MgO (space group Fm-3m), F on O's site next to Li on Mg's site, charge 0 by DFT-r2SCAN (remark: such values missed their lab check, which had only other elements) => initial-state Mg 2p binding-energy shift from the perfect crystal (mean over 4 atoms 2.4 Å from the defect's centre) 0.31 eV, initial-state Mg 2p binding-energy shift from the perfect crystal (one atom 3.3 Å from the defect's centre) 0.33 eV, initial-state Mg 2p binding-energy shift from the perfect crystal (mean over 4 atoms 3.7 Å from the defect's centre) -0.09 eV